a-SiO₂ slab with 4.1 surface OH per nm², reaction O-H* + SiH3(nBu) → O-SiH2(nBu)* + H2 (SiH3(nBu) = butylsilane), 1.45 nm² cell by ωB97M-V//r²SCAN+rVV10 (remark: r2SCAN+rVV10 missed its lab check on barriers; one patch of a glass that a learned potential made; the slab has a lower form) -> activation barrier relative to the adsorbed state 1.74 eV, transition-state energy relative to the separated reactants 0.98 eV
β-Ga₂O₃, carbon interstitial, net spin 1 μB at charge -1 and 0 μB at charge -2 by HISS (remark: the host also self-traps holes; such values missed their lab check) -> vertical emission energy for radiative capture of a hole by the defect in charge state -2 3.10 eV